HSE06 run on interstitial N atom in a stack of amorphous HfO2 and amorphous SiO2 contacted on both sides by TiN(001) electrodes, with 1.7 additional O atoms per square nanometre, in the electrode's outer plane at interface 2 (with the amorphous SiO2), 8.6×10¹³ per cm² (remark: one site in one model) finished: Bader charge of the N atom = -1.23 e
r2SCAN+rVV10 run on rhombohedral dibismuth triselenide in #166, N(i) (remark: this charge state isn't settled) finished: Bader charge of the N atom (defect charge +3) = -1.12 e, Bader charge of the N atom (defect charge +1) = -1.18 e
r2SCAN run on cubic scandium sesquioxide in #206, N(i) (remark: this charge state isn't settled) finished: Bader charge of the N atom (defect charge +1) = -0.24 e